DFT results

When Sr10Al4Si6O in Immm is calculated with DFT-r2SCAN, the D_calc is 3.26 g cm⁻³, the formation energy ΔEcp relative to the most competing phases is 11 meV/atom, the cohesive energy Ec is 3.73 eV per atom and the density of states at the Fermi level is 0.16 per eV per atom.
When Gd4Cr4SiO20 in I4_1/a is calculated with DFT-r2SCAN, the D_calc is 5.42 g cm⁻³, the formation energy ΔEcp relative to the most competing phases is 20 meV/atom and the cohesive energy Ec is 5.83 eV per atom.
We ran DFT-r2SCAN on AlPaCl8 in I-4 and found that its D_calc is 3.07 g cm⁻³, its formation energy ΔEcp relative to the most competing phases is 8 meV/atom and its cohesive energy Ec is 4.01 eV per atom.
We ran r2SCAN+rVV10 on HfNb3Se2 in P4mm and found that its D_calc is 8.70 g cm⁻³, its formation energy ΔEcp relative to the most competing phases is 12 meV/atom, its cohesive energy Ec is 6.17 eV per atom and its density of states at the Fermi level is 0.41 per eV per atom.